First-principles data

Crystal & Symmetry & Case & Functional & Remark & Electron effective mass [m_e] & measured \\
\hline
BiSi₂NbO₈ & I4̄m2 & uniaxial strain ∥ [001]: +2.25% & r2SCAN & - & 1.63 & - \\
In₂ScLuN₄ & Cm & - & r2SCAN & - & 0.18 & - \\
InSc₂YN₄ & R3m & - & LDA & - & 0.40 & - \\
HfZrS4 & - & sheet, +3% uniaxial strain in its plane, at right angles to a shortest lattice vector & GLLB-SC & doubtful & 0.52 & - \\
ordered Mg₀.₃₇₅Zn₀.₆₂₅O & Cm & -1.5% biaxial strain parallel to (100) & PBEsol & - & 0.23 & - \\
rutile TiO₂ & - & uniaxial strain ∥ [001]: -1.6% & PBE+U & doubtful & 0.88 & unstrained TiO2 (anatase, I41/amd): electron mass = 1 m_e (approximate) \\
ordered Ga₀.₄Al₀.₆As & R3m & - & PBE & - & 0.06 & - \\
vacancy-ordered double perovskite SnCs₂Cl₆ & - & - & PBEsol & - & 0.55 & - \\
ordered Ba₀.₅Ca₀.₅TiO₃ & P4/mmm & - & rVV10 & - & 0.60 & - \\
Mo2Se3Te & P3m1 & - & rev-vdW-DF2 & - & 0.55 & - \\
TiGe₂O₆ & C222 & - & LDA & - & 1.44 & - \\
Zr₂PbCaO₆ & Amm2 & - & RPBE & doubtful & 0.80 & - \\
Hf₂SnZrSi₂O₁₂ & C2 & uniaxial strain ∥ [010]: -3% & PBE & - & 0.90 & - \\
ZrBaO₃ & I4/mcm & uniaxial strain ∥ [001]: -0.5% & PBEsol & - & 0.50 & - \\
4H-SiC & - & - & PBEsol+D3 & - & 0.35 & electron mass = 0.36 m_e (4H, conductivity) \\
Sr2AlTaO6 & P4/mmm & - & r2SCAN+rVV10 & doubtful & 0.43 & - \\
Ti₂N₂O & Cmc2₁ & lattice fixed to that of Ge₂N₂O & PBE & doubtful & 1.15 & - \\
ordered Zr₀.₅Ti₂.₅N₂O₃ & Cm & - & PBEsol & - & 1.21 & - \\
ordered Ge₁.₅Si₁.₅N₄ & Cc & P = 20 GPa & r2SCAN & - & 0.44 & - \\
Ge2SSe3 & C2 & - & PBE & doubtful & 1.04 & - \\
MnBiS2Cl & C2/m & - & BLYP+U & - & 0.47 & - \\
ordered Ba₀.₅Sr₀.₅HfO₃ & P4/mmm & -1% biaxial strain parallel to (001) & PBE & - & 0.48 & - \\
GeSi₂N₄ & Pm & -3.6% biaxial strain parallel to (100) & PBEsol & doubtful & 0.87 & - \\
ordered KTa₀.₅Nb₀.₅O₃ & P4/mmm & - & AM05 & doubtful & 0.40 & - \\
ZnCdSiO₄ & Pmma & - & PBE & - & 0.23 & - \\
HfZrSiO₆ & P2 & - & PBEsol & - & 0.61 & - \\
MgGeO₂ & P4mm & - & GLLB-SC & - & 0.52 & - \\
Mg₂GeO₄ & P3̄m1 & - & PBEsol & - & 0.37 & - \\
AlB₃N₄ & Pmm2 & P = 6 GPa & vdW-DF2 & - & 0.94 & - \\
SnSr₅O₆ & - & 2D form & r2SCAN & - & 1.27 & - \\
Al₂InP₂As & Imm2 & - & PBEsol & - & 0.33 & - \\
HfGeO₄ & P4̄m2 & - & SCAN & - & 0.27 & - \\